Calculations on a Ga atom (bonded to 4 O; 2.83 Å from the defect) at interstitial H (charge +1; as a hydroxyl; nearest metals Ga at 2.4 Å, Ga at 2.5 Å, Ga at 2.6 Å, Ga at 2.8 Å and Ga at 3.1 Å) in amorphous In-Ga oxide (In:Ga = 1:5) with r²SCAN (remark: such values missed their lab check; a learned potential made the glass; includes a lasting rearrangement of the glass) yield a NQCC C_Q for Ga-71 of 16.9 MHz and a quadrupolar asymmetry parameter η_Q of 0.47.
Calculations on SiH2SiH2SiH2(a) → SiH2SiH2(a) + SiH2(a) at the Si-terminated Mo5Si3(110) surface with harmonic transition-state theory on optB88-vdW//rev-vdW-DF2 (remark: the same calculation in rev-vdW-DF2 missed its lab check on barriers; the saddle has no imaginary mode on a rigid slab) yield a log10 of the rate constant of the forward reaction in s⁻¹ at 200 °C of 1.7, a log10 of the rate constant of the forward reaction in s⁻¹ at 300 °C of 3.7, a log10 of the rate constant of the forward reaction in s⁻¹ at 400 °C of 5.0 and a log10 of the backward rate constant in site⁻¹ s⁻¹ at 300 °C and unit coverages of 5.1.
Calculations on the Zr self-interstitial in monoclinic zirconium oxide (space group P21/c) (overall spin moment 1 μB when the defect charge is +1, 0 μB when it is 0) with DD-r2SCAN yield a mass-weighted atomic displacement between the relaxed +1 and 0 charge states of 1.94 amu^½ Å and a ΔR_max between charge states +1 and 0 of 0.15 angstrom.
Calculations on the reaction La-O + CH3OH → La-OCH3 + H-O of one molecule with one La-O bond in La2Si2O7 glass (for one 2.51 Å La–O linkage taken as typical, its attacked La having 7 bonds to O and its outgoing O having 1 to Si and 2 to La, at 97° and 136° to the linkage) with PBE0-D3(BJ) on r2SCAN+rVV10 geometries (remark: the same calculation in r2SCAN+rVV10 missed its lab check on reaction energies; a learned potential made the glass; other bonds change too; the search is unsure in glasses with a metal; the molecule falls apart with no barrier) yield a Δ_rE relative to the infinitely separated molecule and glass, negative if exoergic of 1.05 eV.
Calculations on an O atom (bonded to 3 In and 1 Zn at 1.98 to 2.20 Å) in amorphous mixed oxide of indium, gallium and zinc in the atomic proportions 2:3:1 (melt-quench model no. 5, without defects) with r²SCAN (remark: such values missed their lab check; a learned potential made the glass) yield a ¹⁷O quadrupolar coupling constant C_Q of -1.99 MHz and a quadrupolar asymmetry parameter η_Q of 0.33.
With r2SCAN ΔSCF on HSE06 geometries, we obtain for an O atom (bonded to 1 Al at 1.80 Å and 3 Hf at 2.21 to 2.33 Å; 2.6 Å from the defect's centre; 1.5 Å into the amorphous HfO2 from the interface) at interstitial H (charge -1; 0.1 Å into the amorphous HfO2 from the interface) in a stack of a-HfO2/a-Al2O3 stack (remark: atoms' shifts narrowly missed their lab check; one small model of the interface; includes a wider rearrangement of the stack) an E_B − ⟨E_B⟩ for O 1s (average taken inside the amorphous HfO2 without the defect) of 0.31 eV.
Calculations on In2O3 (cubic, Ia-3) with a substitutional Te content of 9.5×10²⁰/cm³ (3.12% of In lattice sites) (ordered neutral dopants, site CN = 6 (O neighbors), undoped-host lattice (r2SCAN), site sym. 3, w/o SOC) with LAK on r2SCAN geometries (remark: the same calculation in HSE06 missed its lab check; another form is close in energy, and other methods may prefer it) yield an absorption-edge blueshift of the pristine host in the rigid-band approximation (RBA) at equivalent electron doping of 1.184 eV, an optical mass m_opt of the unperturbed host bands filled to the same electron concentration of 0.392 mₑ and an unscreened Drude plasma frequency of the pure host with equivalent rigid-band electron doping of 1.83 eV.
With HSE06 ΔSCF on r2SCAN geometries, we obtain for Ca on Al's site next to a vacancy of O in α-Al2O3 (space group R-3c) (charge -1, atom: Al with 5 O at 1.85 to 2.02 Å, 1.8 Å from the defect) (remark: such values missed their lab check, which had only other elements) an Al 2p XPS chemical shift relative to the defect-free host of -1.25 eV.
With DD-PBE0, we obtain for an O vacancy holding one H in amorphous In-Sn oxide (In:Sn = 1:1) (remark: a learned potential made the glass; not checked against measurements; some of its traps are shallow in r2SCAN, and may ionise in a larger cell; leaves out sites that trap nothing; at some sites another trap is over 1 eV lower) a standard deviation of the (+1/-1) charge transition level over sites of 0.48 eV and a standard deviation over sites of the transition level ε(+1/-1), including any exothermic hop at each charge of 0.41 eV.
Calculations on HF-assisted water attack on Si(SiH3)3–Br (molecular model of halogen-etched silicon) with Si–Br bond rupture in aqueous solution (3 additional explicit H₂O, etchant at 1 mol L⁻¹, associative reaction path) with DLPNO-CCSD(T)/CBS//B3LYP-D4 plus ωB97M-V/SMD solvation (remark: this method missed its lab check; the change with temperature is unreliable; another of the molecules may react from a side branch more easily; rough, as its top isn't a saddle) yield a log10 of the per-bond transition state theory rate in s⁻¹ at 80 °C in 1 M etchant of 4.5.
Calculations on a Li-on-Y substitution in YAl3N4 (space group Cm) (ordered phase of the alloy, optimal growth conditions for incorporation, chemical potentials of -0.56 eV (Li) and -2.89 eV (Y) relative to their elemental references) with r2SCAN with HSE06 band edges (remark: the host itself is unstable; the chemical potentials are unsure; not converged with the cell's size; not checked against measurements) yield an E_f(q = +2, E_F = E_VBM) of -0.89 eV, an E_f(q = +1, E_F = E_VBM) of -0.43 eV, an E_f(q = 0, E_F = E_VBM) of 0.75 eV, an E_f(q = -1, E_F = E_VBM) of 2.61 eV, an E_f(q = -2, E_F = E_VBM) of 4.74 eV and a defect formation energy with E_F halfway between the VBM and CBM of 0.75 eV.
With r2SCAN + T-matrix and Boltzmann transport, we obtain for Si on O's site in ZnInGaO4 (space group R3m) (ordered model, (1 Zn + 3 In)-coordinated O site, charge +4, Si relaxed off the site, like an interstitial beside a vacancy, no free-carrier scattering, 1e20 defects/cm³, averaged over directions) (remark: this method missed its lab check on dopants that give free carriers; the defect's scattering is probably a little low; the real, disordered material conducts heat much less well; rough, as an atom is too loosely held to be harmonic) a lattice contribution to the thermal conductivity at 200 K of 15.8 W/(m·K), a lattice contribution to the thermal conductivity at 400 K of 9.10 W/(m·K) and a lattice contribution to the thermal conductivity at 600 K of 6.59 W/(m·K).
Calculations on a (0001) slab in vacuum with 2 cation layers cleaved from bulk wurtzite AlN (space group P6_3mc) (2×2 surface unit cell, area 33 Å², 3 F⁻ added to the positively charged face and an equal number of H⁺ to the negatively charged face) with PBEsol on r2SCAN+rVV10 geometries (remark: not checked against measurements; sensitive to the arrangement of H) yield an E_vac(P+ face) − E_vac(P− face) of 3.04 eV.
With binary-encounter-Bethe (BEB) theory on G0W0 levels//ωB97X-D3(BJ), we obtain for gaseous Zr(NEt2) (name: (diethylamido)zirconium) (remark: not checked against measurements; a ground state's spin is unsure) an electron-impact ionisation rate coefficient for Maxwellian electrons at kT = 2 eV of 4.6e-15 m³/s, an electron-impact ionisation rate coefficient for Maxwellian electrons at kT = 3 eV of 1.8e-14 m³/s, an electron-impact ionisation rate coefficient for Maxwellian electrons at kT = 5 eV of 6.2e-14 m³/s and an electron-impact ionisation rate coefficient for Maxwellian electrons at kT = 10 eV of 2.1e-13 m³/s.
With RPBE + transition-state theory with a kT/h prefactor, we obtain for a near-interface Si dangling bond with three Si back-bonds at HfO2/Si(001) (0.7 Å into the Si from interface 2, the lower (001) face of Si against HfO2, total charge 0, reaction: Si-H + H2O → Si-OH + H2) (remark: one path at one site in one model; an end point may not be fully relaxed; more than one step, with one saddle converged; not checked against measurements) a log10 of the zero-point-energy-corrected forward reaction frequency in Hz (s⁻¹) at 125 °C of 5.8 and a log10 of the zero-point-energy-corrected forward reaction frequency in Hz (s⁻¹) at 400 °C of 9.0.
Calculations on single-layer GaS stacked on polar single-layer Ga2Te3 with the α-In2Se3 structure (GaS (2×2) rotated 30° on the four-coordinate face of the polar monolayer (√3×√3), the latter strained to match and polarized toward the interface) with optB86b-vdW (remark: not checked against measurements; sensitive to the choice of valence shells) yield an interlayer cohesive energy of 15.56 meV/Å^2 and an interlayer spacing d (between the facing atomic planes) of 3.580 angstrom.
Calculations on an excess Ni atom in non-crystalline WO3 (net charge +2, mean of the cells) with r²SCAN (remark: a learned potential made the glass) yield a Bader net charge q_B of Ni at the initial site of the migration path of 1.44 e, an initial-state total magnetic moment for migration of 2 Bohr magnetons, a first-neighbor distance of Ni at the starting point of the migration path of 1.92 angstrom and a strain energy of the amorphous host at the initial state of the hop of 1.59 eV.
Calculations on the gas-phase ion-pair formation e⁻ + Mg(OH)(acac) → Mg(OH)⁺ + acac⁻ + e⁻ (acac: acetylacetonato) with r2SCAN-D4//ωB97X-D3(BJ) (remark: not checked against measurements) yield a 0 K thermochemical threshold energy of 9.81 eV.
With r2SCAN on rescaled PBEsol geometries, we obtain for a free-standing 1.19 nm thick (0001) film of Co (space group P63/mmc) (6 atomic layers, with 9.6 N atoms/nm² adsorbed in an ordered layer on the top face, 300 K, current along [11-20]) (remark: not checked against measurements) a ballistic conductance per unit width of 12.1 G₀/nm, a ballistic conductance per unit cross-sectional area of 0.779 ×10¹⁵ S/m², a Sharvin conductance per unit area relative to the bulk value of 0.734, a conductivity normalised by its bulk value at the same constant τ of 0.501 and a relative contribution of the majority spin channel to the total ballistic conductance of 49 %.
Calculations on an O atom (bonded to 2 Ga and 1 Zn at 1.82 to 2.00 Å) in amorphous mixed oxide of indium, gallium and zinc in the atomic proportions 1:4:1 (melt-quench model no. 3, without defects) with HSE06 on r2SCAN geometries (remark: such values missed their lab check; a learned potential made the glass) yield a ¹⁷O quadrupolar coupling constant C_Q of 6.04 MHz.
With RPBE//rev-vdW-DF2, we obtain for the reaction TiCpCl3* → TiCl3* + (Cp)* on Al-terminated Al3Ti(110) precovered with 5.0 C2H5 per nm² (1.4 nm² cell) (remark: the program warned about an electronic state; the layer rearranges into a higher form than its reference, and a lower one may exist; a lower path, on which other bonds change too, may exist) an E_TS relative to the gas-phase reactant of 5.14 eV.
With HSE06 ΔSCF on r2SCAN+rVV10 geometries, we obtain for a C atom (in C10H29N4Ta; bonded to 3 H and N; one of 6 alike) of reacted Ta(NtBu)(NMe2)3 (turned into C10H29N4Ta (with H2 from the slab, on O)) on SiO2(101) (α-cristobalite, single SiOH: 4.9 nm⁻²) (adsorbate coverage of 0.61 per nm²) (remark: not checked against measurements; other products may be lower) a core-level C 1s binding-energy shift (relative to C bonded to 3 H and N in gaseous Ta(NtBu)(NMe2)3, a mean over 6 such atoms) of 0.65 eV.
Calculations on a Si dangling bond (backed by two Si and one Ge) near the interface of HfO2/SiO2 on Si0.75Ge0.25(001) strained to Si (0.4 Å into the Si0.75Ge0.25 from interface 1, the upper (001) face of Si0.75Ge0.25 against SiO2, total charge 0, reaction: Si• + HCl → Si-Cl + H) with HISS + transition-state theory with a kT/h prefactor (remark: one path at one site in one model; the released atom ends up bonded, not free; an end point may not be fully relaxed; not checked against measurements) yield a log10 of the zero-point-energy-corrected forward reaction frequency in Hz (s⁻¹) at 125 °C of -3.9 and a log10 of the zero-point-energy-corrected forward reaction frequency in Hz (s⁻¹) at 400 °C of 3.2.
With HSE06, we obtain for a Pt-on-Si substitution in zinc-blende Si0.5Ge0.5 (an ordered alloy, charge +1, spin 1/2, about C3v symmetry, nucleus: Ge with 3 Si at 2.39 to 2.40 Å and 1 Pt at 2.42 Å, 2.42 Å from the atom with the most spin) (remark: sensitive to the k-mesh; the isotropic part lacks core polarization) an isotropic hyperfine coupling A_iso of the ⁷³Ge nucleus of -40.5 MHz and a ⁷³Ge anisotropic hf coupling A_aniso (A∥ = A_iso + 2A_aniso) of -11.7 MHz.